DFT results

clean Co(0001), surface Co atom (bonded to 9 Co, and to S of the adsorbate; 0.1 Å above the adsorbate-free surface's top heavy atom; one of 3 alike) beside reacted SF4 (split into F2S (on Co) and 2 × F (on Co)), θ = 1.19 nm⁻² / RPBE ΔSCF on r2SCAN+rVV10 geometries (remark: its lab check passed, but had no case like this; other products may be lower; about the mean of a spin-split line) / Co 2p3/2 BE shift from the substrate signal 0.06 eV
zinc blende GaAs, substitutional Ir impurity at the Ga site, charge +1, spin 1/2, about C3v symmetry, nucleus: Ir with 4 As at 2.38 to 2.40 Å, part of the defect and with the most spin / HSE06 (remark: transition-metal guests' couplings missed their lab check; sensitive to the k-mesh; much of the isotropic part may be the PAW potential's error; the PAW potential made test molecules' isotropic parts too large; the orbital term is left out, and may be large; the isotropic part lacks core polarization; in a test radical the isotropic part was over 25% off the all-electron value) / Fermi contact hyperfine coupling of ¹⁹³Ir -33.9 MHz
gas-phase abstraction Ru(cod)(CO)3 + Cl → Ru(cyclo[CH2CH2CHCHCH2CHCHCH])(CO)3 + HCl, cod: 1,5-cyclooctadiene / ωB97X-D3(BJ) / entropy change of the reaction at 298 K and 1 bar 30.7 J/(mol K) / ΔZPE of reaction -18.5 kJ/mol
4H-SiC in P63mc, substitutional O impurity at the C site complexed with a substitutional N impurity at the C site, hh configuration (hexagonal C site + hexagonal C site), total magnetic moment 1 μB for q = +2 and 0 μB for q = +1, metastable configuration for q = +1 / HISS (remark: the pair isn't bound at some charges; such values missed their lab check) / E_em for electron capture at q = +2 (vertical, if radiative) 0.80 eV / vertical absorption energy for exciting an electron from the defect at charge +1 to the conduction band 2.69 eV / vertical emission energy for radiative hole capture at charge state +1 0.99 eV / vertical optical ionization energy, hole to the valence band, initial charge state +2 2.88 eV
an N vacancy near the interface of SiO2 on the polar faces of GaN, 3.2 Å into the GaN from interface 2, the N face, (000-1), of GaN against SiO2, at a site bonded to 4 Ga, Fermi level at the VBM of GaN, against N2 molecules / HSE06 (remark: one site in one model; not converged with the cell's size; not checked against measurements) / formation energy (q = +3) -0.91 eV / formation energy (q = +2) 0.02 eV
m-HfO2(001) on a-SiO2, interstitial H (charge -1; 3.1 Å into the amorphous SiO2 from the interface; nearest its centre are H at 0.0 Å, Si at 1.5 Å and O at 2.5 Å) in a stack / PBEsol on HSE06 geometries (remark: atoms' shifts narrowly missed their lab check; one small model of the interface) / initial-state Si 2p core-level shift (CLS) in binding energy due to the defect for a single atom at 3.8 Å from its centre (lower in value of 2 inequivalent sites there) -0.18 eV / defect-induced Si 2p BE shift without final-state effects (one atom 3.8 Å from the defect center, higher signed value of the 2 site types there) -0.12 eV
NH2/NH-terminated β-Si3N4(0001) (6.0 and 6.0 nm⁻², respectively), reaction N-Ta(NtBu)(NEt2)2* + NH3 + NH3 → N-Ta(NtBu)(NH2)(NEt2)* + HNEt2 + NH3 (co-reactant's ligand exchange; following N-H* + Ta(NtBu)(NEt2)3 → N-Ta(NtBu)(NEt2)2* + HNEt2; the grafted Ta is bonded to one NH of the surface), 1.50 nm² supercell / r2SCAN+rVV10 / computed electronic gap of the thin slab model with its surface states prior to the reaction step 3.60 eV / computed thin-slab band gap including surface states at the transition state 3.29 eV / computed thin-slab band gap with surface states for the product surface after any gaseous product has desorbed 3.71 eV
second saddle point on the path by which water, aided by H3PO4, cleaves the Si–O bond of the SiGe model compound SiH2(GeH3)-OH in aqueous solution, 3 further explicit waters, etchant at 1 mol/L, associative path; at this point: Si-O breaks and H transfer / B3LYP-D4/C-PCM / r(Si–O_leaving) 2.406 Å / modulus of the imaginary frequency ω_i 297 1/cm
unmodified RuO2 (110) surface, ordered monolayer of the phosphonic acid C6H7O3P (R-PO(OH)2 → RPO3H* + H*, R = phenyl, H* on a surface anion) / rev-vdW-DF2 (remark: not checked against measurements; r2SCAN+rVV10's magnetism here may be an artefact; a small difference, which magnifies errors; at one density or more, without spin, though the layer may be magnetic) / reaction energy per additional molecule as coverage goes from 2.55 to 3.40 nm⁻² (negative if favourable) -1.9 eV
bond cleavage in SiH3Cl* yielding SiH3* and Cl* on the Co/Si-terminated (100) facet of CoSi decorated with Si adatoms at 13.7 nm⁻², surface cell area 1.17 nm² / harmonic transition-state theory on RPBE//rev-vdW-DF2 (remark: the reactant is unbound in this method, so this means little) / base-10 logarithm of the forward reaction rate constant in s⁻¹ at 200 °C 3.4 / base-10 logarithm of the forward reaction rate constant in s⁻¹ at 300 °C 4.8 / base-10 logarithm of the forward reaction rate constant in s⁻¹ at 400 °C 5.7
MoSi2, [001] step on the (110) surface, C11b structure, unreconstructed, monolayer-high step / PBEsol (remark: the same calculation in r2SCAN+rVV10 missed its lab check) / step formation energy β per unit length extrapolated to infinite terrace width from 4.5–11.3 Å wide terraces 157.1 meV/Å
ZrO2 (polar orthorhombic, No. 29) doped with La on 6.25% of cation sites and F on 3.12% of anion sites, 0 GPa, Zr30La2O62F2 quasirandom supercell, single configuration / HSE06 on r2SCAN+rVV10 geometries (remark: not checked against measurements) / computed E_g (counting any defect levels) 5.5 eV
pristine (110) surface of rutile TiO2, ordered monolayer of the thiol C6H6S (R-SH → RS* + H*, R = phenyl, H* on a surface anion) / optB88-vdW on rev-vdW-DF2 geometries (remark: not checked against measurements; sensitive to the slab's thickness; a small difference, which magnifies errors; at one density or more, not every molecule is bonded to the surface; at one density or more, protons moved, so the layer isn't quite the equation's product) / reaction energy per additional molecule as coverage goes from 3.49 to 5.23 nm⁻² (negative if favourable) -0.7 eV
NiAl in Pm-3m, S randomly substituted for Al, 2.8 defects per 100 lattice sites, i.e. 6% of the Al sublattice, static lattice, directionally averaged / LDA + Kubo-Greenwood on PBEsol geometries / ρ_0 22.2 μΩ·cm / ratio of residual resistivity ρ_0 to defect content 7.8 μΩ cm per % of sites
clean monoclinic HfO2(-111) slab, surface Hf atom (bonded to 6 O, and to Br of the adsorbate; 1.3 Å below the adsorbate-free surface's top heavy atom; one of 4 alike) beside reacted SiBr4 (split into Br3Si (on Hf and O) and Br (on Hf)), θ = 0.76 nm⁻² / r2SCAN ΔSCF on r2SCAN+rVV10 geometries (remark: its lab check passed, but had no case like this; other products may be lower; less sure for a transition metal in a compound) / Hf 4f7/2 BE shift from the substrate signal 0.01 eV / ΔBE_initial(Hf 4f7/2) vs. substrate peak 0.03 eV / core-hole screening contribution to the Hf 4f7/2 BE shift relative to the substrate signal -0.02 eV
Ce-doped polar orthorhombic ZrO2 (Pca2₁) with Ce on 12.5% of cation sites, 0% biaxial strain relative to the polar phase's (111) plane, lowest-energy orientation for this phase, one Zr28Ce4O64 SQS cell / r2SCAN (remark: not checked against measurements) / relative energy (polar Pca2_1 film = 0) 0.0 meV per formula unit